DFT results

amorphous InGaZnO4 (cooled at 270 K/ps), O atom (bonded to 1 In, 1 Ga and 1 Zn at 1.83 to 2.17 Å), defect-free, quenched sample 1 / HSE06 on r2SCAN geometries (remark: such values missed their lab check; a learned potential made the glass) / C_Q(¹⁷O) 3.77 MHz
amorphous phase of SiO₂, reaction Si-O + NH3 → Si-NH2 + H-O of one molecule with one Si-O bond, breaking one 1.65 Å bond picked so that both TS and product lie low in energy, where the target Si has 4 bonds to O and the outgoing O has 2 to Si meeting at 157° / r2SCAN+rVV10 (remark: a learned potential made the glass) / ZPE correction to the energy of the reactant complex (relative to the isolated molecule and pristine glass) 0.17 eV / change in zero-point energy from the isolated gas molecule and empty glass to the transition state 0.10 eV / zero-point contribution to the energy of reaction (referenced to the isolated molecule and pristine glass) 0.10 eV